Ba<sub>2</sub>Ga (#12) by optB86b-vdW → theoretical density 4.35 g/cm^3, decomposition energy (negative if stable) 57 meV atom⁻¹, N(E<sub>F</sub>) 1.35 per eV per atom
Heusler Pd<sub>2</sub>MnGe by DFT (r2SCAN) → incompressibility 149 GPa